{"formula": "SrLaRu2Si2", "sg": "P4mm", "xc": "PBEsol", "second-order elastic constant C33 [GPa]": 40.28, "second-order elastic constant C44 [GPa]": 26.97, "ν (Hill average)": 0.214, "longitudinal sound velocity v_l (polycrystalline) [km/s]": 4.168, "isotropic aggregate V_S [km/s]": 2.514, "θ_D^el [K]": 297.7}
{"formula": "Ag5Al", "sg": "Cmmm", "xc": "EAM (force field)", "cell volume per atom [Å^3/atom]": 16.9}
{"formula": "Hg3MgSeTe3", "sg": "P3m1", "xc": "AK13", "theoretical E_g (direct) [eV]": 0.210}
{"formula": "Ba2N5Zr2", "sg": "P4/mmm", "xc": "SG4", "compression modulus [GPa]": 110}
{"formula": "Cu2IrNi2", "sg": "Imm2", "xc": "PBEsol", "net magnetic moment μ [Bohr magnetons per atom]": 0.11}
{"formula": "Al2Fe2Y", "sg": "I4/mmm", "case": "nonmagnetic calculation", "xc": "PBEsol", "density of states within about 0.4 eV of the Fermi energy [states/eV per atom]": 1.147, "energy relative to the ferromagnetically initialized state [meV per Fe atom]": 18.77}
{"formula": "Hf4S10Sn", "sg": "C2/m", "xc": "HSE06+D3(BJ)", "theoretical band gap [eV]": 1.61}
{"formula": "Bi2Mn6P", "sg": "P-62m", "case": "nonmagnetic calculation", "xc": "PBEsol", "density of states within about 0.2 eV of the Fermi energy [states/eV per atom]": 2.296, "energy relative to the FM-initialized state [meV per Mn atom]": 476.6}
{"formula": "FeMoO6Te", "sg": "P2_12_12", "xc": "r2SCAN+rVV10", "remark": "not the ground state; doubtful", "m_e* [mₑ]": 1.65}
{"formula": "beta-chromium heminitride", "sg": "P-31m", "case": "under 4 GPa", "measured": "Cr2N (P-31m) at ambient pressure: band gap = 0 eV (metallic, no gap)", "xc": "PBEsol", "theoretical band gap [eV]": 0.00}
{"formula": "potassium hexafluorotantalate(V)", "sg": "R-3m", "xc": "r²SCAN", "onset energy of strong light absorption (abs. coeff. 10/μm) [eV]": 7.095, "spectral reflectance at 589 nm [%]": 4.054, "refractive index at 589 nm": 1.504, "k at 589 nm": 0.000, "refractive index at 193 nm": 1.813, "k at 193 nm": 0.000}
{"formula": "Zn2Si2SbPAs2", "sg": "C2", "xc": "PBEsol", "theoretical E_g (direct) [eV]": 0.708}
{"formula": "NiPdPt10", "sg": "C2/m", "xc": "r²SCAN", "theoretical band gap [eV]": 0.00}
{"formula": "Al3P2Sb", "sg": "Immm", "xc": "PBEsol+D3", "density of states within about 0.2 eV of the Fermi energy [states/eV per atom]": 0.264}
{"formula": "selenious anhydride", "sg": "P4_2/mbc", "case": "-1.2% strain applied along the [100] axis", "xc": "rev-vdW-DF2", "theoretical band gap [eV]": 3.24}
{"formula": "carborundum", "sg": "P3m1", "case": "+1% strain applied along the [1-100] axis", "measured": "unstrained SiC (alpha, wurtzite, P63mc): electron mass = 0.6 m_e (300 K)", "xc": "EV93", "m_e* [mₑ]": 0.36}